Computed values

With PBE, we obtain for ordered Zn0.5Cd0.5O (P4/mmm, #123) (remark: doubtful: the cell and its end members may not have kept one structure) a mixing enthalpy with respect to Fm-3m CdO and Fm-3m ZnO of 101.6 meV atom⁻¹.
With PET-OMAD-S (machine-learned potential), we obtain for ordered Zn0.25Cd0.75O (Pm-3m, #221) (remark: doubtful: the cell and its end members may not have kept one structure) a mixing enthalpy with respect to Fm-3m CdO and Fm-3m ZnO of 69.99 meV atom⁻¹.